Simulation summary

Compound  System  Functional  Remark  Result
(2,4-dimethylpentadienyl)(ethylcyclopentadienyl)ruthenium adsorbed on bare TiN(100)  non-dissociative adsorption, θ = 0.86 nm⁻²  r2SCAN+rVV10  -  min. d(C–Ti), adsorbate C to surface Ti 3.00 angstrom; largest Δr(Ru–C) upon adsorption 0.017 angstrom
C2(ads) on the mixed Si–Ti termination of C54-TiSi2(131) (unit cell edges a < b < c)  -  rev-vdW-DF2  -  minimum bond length from adsorbed-species carbon to surface titanium 2.02 angstrom; minimum bond length from adsorbed-species carbon to surface silicon 1.98 angstrom; C–C bond length in the adsorbate 1.38 angstrom
CF2 adsorbed on fluorinated rutile TiO2(110), with 5.2 terminal F and 5.2 bridging F per nm²  coverage 0.87 per nm², intact  r2SCAN+rVV10  the surface is metastable, as it has a lower form; at best metastable, as a reacted form is lower in r2SCAN+rVV10  min. d(C–Ti), adsorbate C to surface Ti 2.22 angstrom; largest Δr(C–F) upon adsorption -0.036 angstrom